1. one Bi atom on suspended single-layer 1T-PtS2 with a closest-spaced pair of V_S, one per face: rev-vdW-DF2 on r2SCAN+rVV10 geometries (remark: not checked against measurements; the empty opening is metastable; leaving the opening costs more) permeation barrier across the sheet, referenced to the landing site 2.21 eV
2. one Ti atom on free-standing pristine graphene: r2SCAN+rVV10 (remark: not checked against measurements; assumes that the spin changes freely) permeation barrier across the sheet, referenced to the landing site 6.72 eV